{"compound": "Mg₂Pd₃In", "space_group": "R3̄m, rhombohedral", "method": "DFT-HSE06", "V/N [Å^3/atom]": 18.3}
{"compound": "TiMoGe2Si2", "space_group": "Amm2", "system": "+2% uniaxial strain along [001], other dimensions held", "method": "DFT-PBEsol", "remark": "without LO-TO splitting", "highest-frequency Γ mode without LO–TO splitting [cm⁻¹]": 331}
{"compound": "SrCu₃O₄", "space_group": "Cmmm, orthorhombic", "system": "uniaxial [010] strain of -1.5%", "method": "DFT-r2SCAN", "largest on-site spin moment [μB]": 0.571, "strain energy E_s [meV/atom]": 2.698, "tension-positive uniaxial stress [GPa]": -4.329}
{"compound": "Ga₂AlP₂Sb", "space_group": "I4̄m2, tetragonal", "system": "3 GPa", "method": "DFT-r2SCAN", "V/N [Å^3/atom]": 22.1}
{"compound": "AuSn₂In", "space_group": "I4/mmm, tetragonal", "system": "same cell size and shape as AuAg₂In", "method": "AM05", "density of states N(E) averaged over approximately E_F ± 0.2 eV [states/eV per atom]": 0.368}
{"compound": "MoPt3", "space_group": "P63/mmc", "method": "GAM", "calculated band gap E_g [eV]": 0.00}
{"compound": "Ga4SnSb2S", "space_group": "I-42m", "system": "on the lattice of Ga4SnSb2Se", "method": "r2SCAN0", "calculated band gap E_g [eV]": 1.20}
{"compound": "BaCrF6", "space_group": "R-3m", "system": "at 12 GPa", "method": "r2SCAN+SOC", "magnetic moment [μB/atom]": 0.25}
{"compound": "Cs₂NaLiSe₂", "space_group": "P4̄m2, tetragonal", "method": "DFT-PBEsol", "calculated band gap E_g [eV]": 2.30}
{"compound": "Mg4SnSe5", "space_group": "Immm", "method": "optB88-vdW", "remark": "doubtful", "m_h* (harmonic average over directions) [m_0]": 0.254}
{"compound": "AuAg₂Sn₂Sb", "space_group": "R3̄m, rhombohedral", "method": "DFT-HSE06", "remark": "doubtful: it includes the strain energy of another functional's geometry", "formation energy per atom [eV/atom]": 0.22}
{"compound": "CsIF6", "space_group": "R-3m", "method": "DFT-PBEsol", "remark": "doubtful", "electron effective mass m* [m_0]": 2.87}
{"compound": "GaGe5", "space_group": "P-6m2", "method": "SevenNet-l3i5 (machine-learned potential)", "V/N [Å^3/atom]": 19.5}
{"compound": "Rb₃AuCl₂", "space_group": "Immm, orthorhombic", "method": "PET-OMAD-S (machine-learned potential)", "Voigt–Reuss–Hill shear modulus [GPa]": 7.15, "Young's modulus E in the Hill approximation [GPa]": 18.15, "Poisson's ratio (Voigt–Reuss–Hill average)": 0.269, "longitudinal sound speed in the polycrystalline material [km/s]": 2.399, "shear sound speed (polycrystalline) [km/s]": 1.349, "Debye temperature derived from elastic moduli [K]": 134.2}
{"compound": "ZrMoN2", "space_group": "P-6", "method": "DFT-PBEsol", "bulk modulus [GPa]": 282}
{"compound": "LiTlCl₂", "space_group": "Cmcm, orthorhombic", "method": "DFT-PBEsol", "lowest optical-branch frequency at the BZ center (negative for an imaginary mode) [cm⁻¹]": -31.01, "mean high-frequency relative permittivity": 3.793, "directionally averaged long-wavelength refractive index": 1.948}
{"compound": "InAuZrCl6", "space_group": "P3m1", "method": "SCAN", "V/N [Å^3/atom]": 32.0}
{"compound": "BaPdO₃", "space_group": "P6₃/mmc, hexagonal", "method": "evGW@r2SCAN", "calculated band gap E_g [eV]": 3.73}
{"compound": "Sn4PbSeTe4", "space_group": "R3m", "method": "DFT-PBEsol", "remark": "doubtful: the gap is so narrow that the bands may be crossed or inverted", "calculated band gap E_g [eV]": 0.06}
{"compound": "B3N2As", "space_group": "I-4m2", "method": "DFT-PBEsol", "V/N [Å^3/atom]": 8.1}
{"compound": "LaAuS2", "space_group": "P21/m", "system": "+3.6% uniaxial strain along [100], other dimensions held", "method": "DFT-PBEsol", "remark": "without LO-TO splitting", "highest-frequency Γ mode without LO–TO splitting [cm⁻¹]": 376}
{"compound": "NbCr₃C₄", "space_group": "Pm3̄m, cubic", "method": "DFT-r2SCAN", "remark": "doubtful: the cell and its end members may not have kept one structure", "enthalpy of mixing ΔH_mix from the Fm3̄m end members NbC and CrC [meV/atom]": 60.00}
{"compound": "HfNi₄Cu", "space_group": "F4̄3m, cubic", "method": "DFT-PBEsol", "V/N [Å^3/atom]": 12.1}
{"compound": "ZnTlF₃", "space_group": "Pm3̄m, cubic", "method": "N12", "mean high-frequency relative permittivity": 3.204, "directionally averaged long-wavelength refractive index": 1.790, "n_e − n_o": 0.000}